Within r2SCAN meta-GGA, ordered LaPt3Sn0.5Si0.5 [Pmmn] is found to have an electrons per atom (filled shells, La 5d) of 1.9, a band centre from the Fermi level (filled shells, La 5d) of -3.19 eV, an electrons per atom (filled shells, La 4f) of 0.2, a band centre from the Fermi level (filled shells, La 4f) of -2.51 eV, an electrons per atom (filled shells, Pt 5d) of 9.0 and a band centre from the Fermi level (filled shells, Pt 5d) of -3.53 eV.
C8H15Cl3N2O4 [P21] was studied in r2SCAN+rVV10, where its electron density of states mass equals 11 m_e, its effective density of conduction states at 300 K equals 9.1e+20 per cm³, its distance to the next conduction band equals 0.00 eV, its hole mass equals 12 m_e, its hole density of states mass equals 14 m_e and its effective density of valence states at 300 K equals 1.4e+21 per cm³.
Within r2SCAN+U, Cs2MnV2O6Br2 [Cmm2] is found to have a mean Bader charge (Cs) of 0.89 e, a mean Bader charge (Mn) of 1.48 e, a mean Bader charge (V) of 2.27 e, a mean Bader charge (O) of -1.05 e and a mean Bader charge (Br) of -0.76 e.
La2NiAu2 [C2/m] was studied in r2SCAN meta-GGA, where its mean Bader basin volume (La) equals 22.8 Å³, its mean Bader basin volume (Ni) equals 17.8 Å³ and its mean Bader basin volume (Au) equals 28.9 Å³.
YMnZn11 [C2/m] was studied in r2SCAN meta-GGA, where its elastic constant (C11) equals 150 GPa, its elastic constant (C12) equals 57.2 GPa, its elastic constant (C13) equals 53.1 GPa, its elastic constant (C22) equals 153 GPa, its elastic constant (C23) equals 72.3 GPa and its elastic constant (C33) equals 164 GPa.
Within r2SCAN+U, Rb2Np3ZrO12 [R-3m] is found to have a nearest neighbours (Np–O) of 1.98 Å, a nearest neighbours (Zr–O) of 2.09 Å and a nearest neighbours (Rb–O) of 3.37 Å.
Within r2SCAN+U, Rb2UOCl5 [I4mm] is found to have a site moments (U) of 0.79 μB and a site moments (O) of -0.06 μB.
Within r2SCAN meta-GGA, BaEuCd4 [P6/mmm] is found to have a states at the Fermi level of 0.68 per eV per atom.
C8H6N6O5 [P-1] was studied in r2SCAN+rVV10 shifted to the HSE06 gap, where its onset of direct absorption at 1 per μm equals 3.88 eV, its calculated onset above band gap equals 0.06 eV, its onset of direct absorption at 10 per μm equals 3.97 eV, its direct absorption at 589 nm equals 0.00 per μm and its efficiency of an ideal solar cell 0.5 μm thick by direct absorption equals 0.1 %.
Within r2SCAN shifted to the HSE06 gap, Li2GaBS4 [I-4] is found to have an onset of direct absorption at 1 per μm of 4.79 eV, a calculated onset above band gap of 0.76 eV, an onset of direct absorption at 10 per μm of 4.95 eV, a direct absorption at 589 nm of 0.00 per μm and an efficiency of an ideal solar cell 0.5 μm thick by direct absorption of 0.0 %.
Within r2SCAN+rVV10, Ag2ZnSnTeS3 [Cm] is found to have an elastic constant (C11) of 90.2 GPa, an elastic constant (C12) of 29.8 GPa, an elastic constant (C13) of 54.2 GPa, an elastic constant (C22) of 89.2 GPa, an elastic constant (C23) of 47.8 GPa and an elastic constant (C33) of 81.9 GPa.
Within r2SCAN meta-GGA, PrCu2Ge2 [I4/mmm] is found to have a resistivity times mean free path along worst axis of 17.0 ×10⁻¹⁶ Ω m².